Computed values

When a (110) film of Ni5V (~9 Å thick ({311} of the parent cubic lattice)) is calculated with HSE06 hybrid DFT, the mean density of states in a window of roughly ±0.2 eV centred on EF is 0.497 states/eV per atom.
We ran PBEsol+SOC on AlFe3 (P63/mmc, hexagonal) and found that its mean density of states in a window of roughly ±0.2 eV centred on EF is 0.645 states/eV per atom, its largest local spin magnetic moment μ_spin is 2.238 μ_B and its magnitude of the largest atomic orbital magnetic moment is 0.056 μ_B. Experiment gives AlFe3 (Fm-3m) an ordered moment of 1.46 μB (for Fe, Fe II site, average).
We ran WC on a (010)-oriented surface of Co2LaY (Amm2, orthorhombic) (10.0 Å thick) and found that its mean density of states in a window of roughly ±0.2 eV centred on EF is 1.103 states/eV per atom.
When a (11-20)-oriented surface of LiO3Ru (R-3c, rhombohedral) (7.6 Å thick) is calculated with HSE06 hybrid DFT, the mean density of states in a window of roughly ±0.2 eV centred on EF is 0.343 states/eV per atom.
We ran r2SCAN+D3(BJ) on a (110)-oriented surface of CaZn5Zr4 (P4/mmm, tetragonal) (9.5 Å thick) and found that its mean density of states in a window of roughly ±0.2 eV centred on EF is 0.746 states/eV per atom.
When the (010) surface of Ca2AgCu2 (C2/c) (11.1 Å film) is calculated with DFT-LDA, the mean density of states in a window of roughly ±0.2 eV centred on EF is 0.525 states/eV per atom.
When a (100)-oriented surface of BaGaPd2Sb (P4/nmm, tetragonal) (6.9 Å thick) is calculated with HSE06 hybrid DFT, the mean density of states in a window of roughly ±0.2 eV centred on EF is 0.530 states/eV per atom.
When a (001)-oriented surface of IrSiSr (P213, cubic) (9.7 Å thick) is calculated with SOGGA, the mean density of states in a window of roughly ±0.2 eV centred on EF is 0.420 states/eV per atom.
When Ag5Cu4 (I4/mmm, tetragonal) is calculated with DFT-LDA, the mean density of states in a window of roughly ±0.2 eV centred on EF is 0.306 states/eV per atom.
We ran WC on a (11-20)-oriented surface of Al2CuRu3 (P-3m1, trigonal) (4.2 Å thick) and found that its mean density of states in a window of roughly ±0.2 eV centred on EF is 1.286 states/eV per atom.
We ran HSE06 hybrid DFT on the (110) surface of Ti2NbIn (Fm-3m) (6.9 Å film) and found that its mean density of states in a window of roughly ±0.2 eV centred on EF is 0.885 states/eV per atom.
We ran r2SCAN+SOC on NpSi (Cmcm, orthorhombic) and found that its mean density of states in a window of roughly ±0.2 eV centred on EF is 1.960 states/eV per atom.
When a (11-20)-oriented surface of AuNiSn6 (R-3, rhombohedral) (12.7 Å thick) is calculated with HSE06 hybrid DFT, the mean density of states in a window of roughly ±0.2 eV centred on EF is 0.375 states/eV per atom.
When the (100) surface of LaCu2P2 (I4/mmm) (7.7 Å film) is calculated with r2SCAN+SOC, the mean density of states in a window of roughly ±0.2 eV centred on EF is 0.313 states/eV per atom.
When a (11-20) film of Au4BaLa (roughly 7 angstroms thick, using the ordered phase's crystallographic axes) is calculated with mTASK (remark: doubtful), the mean density of states in a window of roughly ±0.2 eV centred on EF is 0.484 states/eV per atom.
When a (001)-oriented surface of orthorhombic O3SmV (8.1 Å thick) is calculated with GGA-PBEsol, the mean density of states in a window of roughly ±0.2 eV centred on EF is 1.672 states/eV per atom, the spin polarization near EF is 97.83 % and the largest local spin magnetic moment μ_spin is 5.318 μ_B.
When a (100) film of BaNi2Si (about 10 Å thick, with Ca for the outermost Ba) is calculated with r2SCAN meta-GGA, the mean density of states in a window of roughly ±0.2 eV centred on EF is 0.498 states/eV per atom.
We ran GGA-PBEsol on a (10-10)-oriented surface of Ba3MnO6Sb2 (P-3m1, trigonal) (5.0 Å thick) and found that its mean density of states in a window of roughly ±0.2 eV centred on EF is 0.477 states/eV per atom, its spin polarization near EF is 56.61 % and its largest local spin magnetic moment μ_spin is 2.985 μ_B.
We ran WC on a (001)-oriented surface of GaPt2Si (P21/m, monoclinic) (18.7 Å thick) and found that its mean density of states in a window of roughly ±0.2 eV centred on EF is 0.309 states/eV per atom.
When La3Mn2N5 (Immm, orthorhombic) is calculated with HSE06 hybrid DFT (remark: not the ground state), the mean density of states in a window of roughly ±0.2 eV centred on EF is 0.207 states/eV per atom, the spin polarization near EF is -82.58 % and the largest local spin magnetic moment μ_spin is 3.116 μ_B.
When the (110) surface of NbPt3Al2 (P4/mmm) (8.0 Å film) is calculated with r2SCAN meta-GGA, the mean density of states in a window of roughly ±0.2 eV centred on EF is 0.550 states/eV per atom.
We ran HSE06 hybrid DFT on a (0001)-oriented surface of Ta3Te4 (P63/m, hexagonal) (7.1 Å thick) and found that its mean density of states in a window of roughly ±0.2 eV centred on EF is 0.310 states/eV per atom.
When a (100)-oriented surface of C2TaZr (P4/nmm, tetragonal) (9.6 Å thick) is calculated with vdW-DF-cx (remark: doubtful), the mean density of states in a window of roughly ±0.2 eV centred on EF is 0.401 states/eV per atom.
We ran PBEsol+SOC on Cd3Gd (P63/mmc, hexagonal) and found that its mean density of states in a window of roughly ±0.2 eV centred on EF is 0.792 states/eV per atom, its largest local spin magnetic moment μ_spin is 6.802 μ_B and its magnitude of the largest atomic orbital magnetic moment is 0.075 μ_B.